Relaxed structures from a DFT study of the aqueous cleavage of the Si-N bond of Si(NH2)3-NH2 (a cluster model of silicon nitride) by water; 6 further explicit waters

They can include metastable forms and fragments. Learned potentials proposed many of the starting structures.

The reactants' complex (22 H, 4 N, 7 O and 1 Si atoms, singlet), relaxed in B3LYP-D4 in a continuum of water:
34
pbc="F F F"
N 0.138 -1.01 1.02
Si 1.212 -0.833 -0.317
N 0.635 0.332 -1.458
N 1.223 -2.409 -1.053
N 2.71 -0.156 0.238
O 1.965 2.269 1.566
O -0.001 1.815 3.419
O -2.8 -0.674 -2.267
O -1.343 -2.971 -2.051
O -2.033 2.295 1.541
O -2.532 -0.197 0.467
O -0.019 2.863 -0.309
H -2.236 -1.489 -2.275
H -0.024 -1.955 1.369
H 1.328 0.71 -2.106
H -0.191 0.065 -1.993
H 1.476 -3.195 -0.45
H 1.771 -2.485 -1.913
H 3.37 0.16 -0.476
H 3.225 -0.708 0.926
H 2.279 1.424 1.151
H 1.319 2.615 0.905
H 0.773 1.904 2.805
H 0.068 0.922 3.791
H -2.371 -0.057 -2.877
H -2.658 -0.27 -0.507
H -1.207 -3.464 -2.874
H -0.426 -2.792 -1.699
H -1.392 2.076 2.256
H 0.262 -0.377 1.81
H -2.284 1.422 1.153
H -1.607 -0.521 0.618
H -0.78 2.72 0.302
H 0.147 1.973 -0.712

The products' complex (22 H, 4 N, 7 O and 1 Si atoms, singlet), relaxed in B3LYP-D4 in a continuum of water:
34
pbc="F F F"
N -2.167 -2.08 -0.854
Si -1.248 -1.028 0.154
N -2.071 0.52 -0.742
N -0.597 -2.663 1.155
N 3.435 2.273 0.959
O 1.993 -0.865 1.808
O 0.263 -0.55 -0.152
O 0.815 2.072 -0.001
O -0.91 2.157 2.176
O 1.127 -0.768 -2.587
O -1.129 0.42 -3.567
O -1.94 -0.433 1.585
H -2.058 -3.09 -0.863
H 3.458 2.201 1.979
H -1.752 1.396 -0.321
H -3.093 0.527 -0.69
H 0.077 -2.397 1.88
H -0.091 -3.289 0.521
H -1.848 -0.966 2.386
H -2.683 -1.758 -1.667
H 1.892 -0.077 2.362
H 0.634 1.094 -0.094
H 4.022 1.515 0.602
H -0.261 0.026 -3.291
H -0.268 2.215 1.427
H 1.752 2.138 0.333
H -1.325 -3.225 1.606
H 0.823 -0.694 -1.62
H -0.907 1.296 -3.915
H 1.921 -0.217 -2.65
H 3.909 3.147 0.718
H -1.81 0.559 -1.743
H 1.346 -0.724 1.049
H -1.31 1.27 2.058

An intermediate (22 H, 4 N, 7 O and 1 Si atoms, singlet), relaxed in B3LYP-D4 in a continuum of water:
34
pbc="F F F"
N 1.701 0.871 0.03
Si 0.155 0.367 -0.638
N -0.718 -0.966 0.115
N -0.4 0.905 -2.225
N 1.209 -1.119 -1.631
O 1.911 0.338 2.793
O 0.796 -2.128 2.162
O 2.647 -2.923 0.315
O -3.015 0.035 -2.507
O -3.476 1.451 -0.189
O -0.686 1.612 0.25
O -0.534 1.695 2.939
H 1.756 1.87 0.227
H 2.557 0.591 -0.444
H -0.879 -1.809 -0.434
H -1.594 -0.706 0.566
H 0.129 0.636 -3.054
H -0.603 1.902 -2.286
H 1.904 -0.734 -2.277
H 0.6 -1.719 -2.195
H -3.429 0.945 -1.038
H 1.925 0.465 1.805
H 0.216 -1.723 1.456
H 1.23 -1.335 2.555
H 3.496 -2.526 0.562
H 1.721 -1.741 -0.985
H -2.04 0.274 -2.45
H -3.053 -0.917 -2.33
H -3.914 2.285 -0.417
H 2.027 -2.671 1.048
H -0.588 1.691 1.942
H -1.655 1.619 0.103
H -0.497 2.63 3.187
H 1.1 0.835 3.044

An intermediate (22 H, 4 N, 7 O and 1 Si atoms, singlet), relaxed in B3LYP-D4 in a continuum of water:
34
pbc="F F F"
N 0.87 -1.095 -1.85
Si -0.36 -0.834 -0.622
N -1.538 -0.081 -2.192
N 0.598 -1.435 0.792
N -1.717 -1.904 -0.311
O 0.55 1.549 2.369
O 2.599 1.12 -1.46
O 0.376 2.865 -1.545
O -3.192 -0.653 1.741
O 3.001 0.875 1.242
O -0.679 -0.859 3.134
O -0.509 0.759 -0.082
H 0.627 -1.127 -2.838
H -2.349 -2.158 -1.069
H -1.075 0.698 -2.667
H -2.424 0.286 -1.836
H 0.814 -2.432 0.741
H -0.206 -1.15 2.285
H -0.138 0.978 0.803
H 2.022 0.328 -1.64
H 0.179 0.753 2.815
H 1.969 1.87 -1.533
H -1.51 -2.74 0.235
H -1.602 -0.731 2.829
H 0.377 3.643 -0.968
H -0.022 2.139 -1
H 1.492 -0.958 0.918
H 2.896 0.993 0.261
H 1.539 -1.838 -1.65
H 3.782 1.395 1.481
H -2.716 -1.056 0.96
H -1.77 -0.77 -2.913
H 1.46 1.301 2.085
H -3.343 0.27 1.488
